DFT results

WB4 (Immm) / GGA-PBEsol / electronic density of states near the Fermi level (within about 0.4 eV): 0.095 states/eV per atom / VRH shear modulus G: 258.2 GPa / Hill Young's modulus E<sub>H</sub>: 603.1 GPa / highest Gamma-point phonon wavenumber of the calculated cell: 894.6 cm⁻¹ / Poisson's ratio (Voigt–Reuss–Hill average): 0.168 / polycrystalline longitudinal sound velocity: 8.514 km/s
AsB<sub>4</sub>NP<sub>2</sub> (Cm) / MN15-L / electronic density of states near the Fermi level (within about 0.4 eV): 0.043 states/eV per atom
GaInSc<sub>6</sub> (P4/mmm), tantalum at the scandium position (next to 4 In and 8 Sc), on 1 of 24 sublattice sites / HSE / electronic density of states near the Fermi level (within about 0.4 eV): 1.056 states/eV per atom
cubic NiO<sub>3</sub>Sr, cobalt at the nickel position, on 1 of 8 sublattice sites / r²SCAN (remark: doubtful) / electronic density of states near the Fermi level (within about 0.4 eV): 0.751 states/eV per atom / near-E<sub>F</sub> spin polarization: 9.76 % / total spin magnetic moment of the cell: 5.418 μ_B / largest atomic spin magnetic moment: 2.695 μ_B
Ti2IrSi2 (P4/mbm) / HSE / electronic density of states near the Fermi level (within about 0.4 eV): 0.296 states/eV per atom
Ca<sub>2</sub>Pt<sub>6</sub>Si<sub>3</sub> (P31m), neutral silicon-on-platinum antisite (10-fold site), 33 atoms per supercell / r²SCAN+SOC / electronic density of states near the Fermi level (within about 0.4 eV): 0.400 states/eV per atom
AlCoRu (F-43m), neutral ruthenium monovacancy, 24 atoms per supercell / HSE / electronic density of states near the Fermi level (within about 0.4 eV): 0.372 states/eV per atom / near-E<sub>F</sub> spin polarization: -2.03 % / total spin magnetic moment of the cell: 21.54 μ_B / largest atomic spin magnetic moment: 2.279 μ_B
MoO<sub>5</sub>V (P4/n), sodium at the molybdenum position, on 1 of 4 sublattice sites / OFR2 / electronic density of states near the Fermi level (within about 0.4 eV): 0.367 states/eV per atom / total spin magnetic moment of the cell: 0.000 μ_B / largest atomic spin magnetic moment: 0.000 μ_B
Ag<sub>5</sub>Pt<sub>3</sub> (R-3m), copper at the silver position (site 1 of 3), on 1 of 20 sublattice sites / HSE / electronic density of states near the Fermi level (within about 0.4 eV): 0.299 states/eV per atom
C<sub>2</sub>HfTa (R-3m), neutral hydrogen interstitial, 28 atoms per supercell / DFT-LDA / electronic density of states near the Fermi level (within about 0.4 eV): 0.270 states/eV per atom
TaMo7Ga4C4 (C2/m), close pair / r²SCAN+SOC / electronic density of states near the Fermi level (within about 0.4 eV): 0.545 states/eV per atom
GeOsSc (P-62m) / r²SCAN+SOC / electronic density of states near the Fermi level (within about 0.4 eV): 0.255 states/eV per atom